DFT results

ordered In0.5Al0.5N [No. 156], substitutional carbon impurity at the nitrogen site (site 4 of 6), site fraction 1/18 | PBE (remark: doubtful: the moment doesn't fit the electron count, so bands are partly filled on this k-mesh) | theoretical largest spacing between adjacent energy levels near the Fermi level 0.234 eV | theoretical highest occupied to lowest unoccupied eigenvalue gap 0.000 eV; vs lab value: In0.5Al0.5N (alloy, wurtzite, P63mc): optical gap = 2.56 eV (film, sputtered on sapphire, degenerate n-type 10^20-10^21 cm-3, Burstein-Moss shifted)